Within HSE06, MgMn₂Hg₂Te₅ (space group Cm, no. 8) (spin-polarized, FM) is found to have a net magnetic moment μ of 1.0 μB/atom.

PbMnWO6 (space group P312) was studied in PBEsol, where its net magnetic moment μ equals 0.3 μB/atom.

SnTaVS₆ (space group P3̄1m, no. 162) was studied in HSE06+D3(BJ) (remark: not the ground state), where its net magnetic moment μ equals 0.1 μB/atom.

Within r2SCAN, Nb₂MnSe₄ (space group C2/m, no. 12) (spin-polarized, FM) is found to have a net magnetic moment μ of 0.6 μB/atom.